Computed values

germanium diffusing through bulk rhodium | RPBE (remark: the same calculation in r2SCAN missed its lab check) | energy barrier for migration of the pair formed by Ge on a Rh site and a Rh vacancy: 1.37 eV